{"compound": "tetragonal VW2Si6", "space_group": "I4/mmm", "system": "(110) surface plane, 9.0 Å film", "method": "PET-MAD-S 1.6 (machine-learned potential)", "surface energy [J/m2]": 2.4}
{"compound": "CsPSSe2", "space_group": "Immm", "system": "(110) surface, 17.0 Å film", "method": "SevenNet-0 (machine-learned potential)", "surface energy [J/m2]": 0.0}
{"compound": "tetragonal Ti4Mo", "space_group": "I4/m", "system": "(101) surface plane, 8.7 Å film", "method": "HSEsol", "remark": "doubtful: it includes the strain energy of another functional's geometry", "surface energy [J/m2]": 2.4}
{"compound": "monoclinic Na5GaGe2", "space_group": "P21/m", "system": "(001) surface plane, 8.1 Å film", "method": "PET-OMat-S (machine-learned potential)", "surface energy [J/m2]": 0.2}